Q: What does r2SCANh give for LaGeS3 (space group P2_1/c)?
A: The electronic permittivity is 6.00, the lowest optical vibration at Γ is 64 cm⁻¹ and the highest vibration at Γ, with the longitudinal shift is 437 cm⁻¹.